DFT results

formula	symmetry	system	theory	heat of formation [eV per atom]
Sc₃VC₄	#71	-	DFT-r2SCAN	-0.57
In₅Al₇O₁₈	#8	-	DFT-HSE06	-2.47
Li₃In₃Sn₅	#186	-	r2SCAN+rVV10	-0.21
K₈Sr₂W₄ReO₂₀(AsO₄)	#1	treated as non-magnetic	DFT-HSE06	-2.20
La₂AuGe₂	#141	-	DFT-r2SCAN	-0.90
Hg₄InAsSe₄	#160	-	r2SCAN+rVV10	-0.23
CrMn4C2	C2/c	-	DFT-r2SCAN	-0.01
Ir2WO6	P321	-	B3LYP	-1.43